Computed values

Crystal  Space group  Case  Method  Remark  IP [eV]
AlGaSc2N4(11-20) slab  P3m1, no. 156  t_film = 6.6 Å  DFT-PBEsol  -  4.6
SnRb2F6(10-10) slab  P-3m1, no. 164  t_film = 21.4 Å  DFT-PBE  -  7.4
ordered GaP0.5As0.5(100) slab  Pmn2_1, no. 31  t_film = 4.0 Å  revPBE+D3(BJ)  -  5.6
FeCl3  -  ultrathin sheet  LAK  -  8.1
AlGa2P3(11-20) slab  P3m1, no. 156  t_film = 7.7 Å  HSE06@PBE  -  6.0
Zn2MgO3(010) slab  Imm2, no. 44  t_film = 4.8 Å  HSE06@PBE  -  7.4
GaInNAs(11-20) slab  P3m1, no. 156  t_film = 3.8 Å  DFT (LDA)  -  5.5
ordered Zr0.25Ti0.75O2(100) slab  Cmmm, no. 65  t_film = 9.7 Å  DFT-PBE  -  7.2
1T-SnSe2  P-3m1, no. 164  ultrathin sheet, 5 layers thick  HSEsol  -  6.4
beta-InSe  -  ultrathin sheet, 1-layer-thick film  revTPSS  -  6.1
r-BN  R3m, no. 160  ultrathin sheet, 2 layers thick  DFT (LDA)  doubtful  6.1
beta-Si3N4(0001) slab  -  t_film = 4.4 Å  WC  -  5.9